First-principles data

According to r2SCAN+rVV10, Hf3S5 (C2/c, #15) has a net magnetization of 0.00 Bohr magnetons per atom.
According to r2SCAN+rVV10, V3NiSb5 (C2/m, #12) has a max. atomic moment of 1.87 Bohr magnetons, a saturation magnetisation μ_0M_s of 0.00 T and an absolute value of the spin polarization at EF of 0.00 %.